Simulation summary

transition-state theory on ωB97M-V//r²SCAN+rVV10 gives butanoic acid adsorbed on SiOCH model surface of methylated a-SiO2 (2.8 Si-CH3/nm², 1.4 OH/nm²) (supercell area 1.45 nm², p_gas = 10 Pa) (remark: not checked against measurements; one patch of a glass that a learned potential made; the slab may have a lower form) a log10 θ_mol,eq (fractional, non-reactive) at 250 °C of -5.2.